DFT results

| crystal | system | theory | remark | change in adsorption energy from the clean surface (positive if weaker) [eV] |
|---|---|---|---|---|
| MoCl4 adsorbed on Mo(110) with an O precoverage of 6.2 nm⁻² | surface cell area 1.12 nm² | r²SCAN+rVV10//rev-vdW-DF2 | the same calculation in rev-vdW-DF2 missed its lab check on clean surfaces; the layer rearranges into a higher form than its reference, and a lower one may exist; it may split as it lands; an adsorbed state may be short-lived | 1.12 |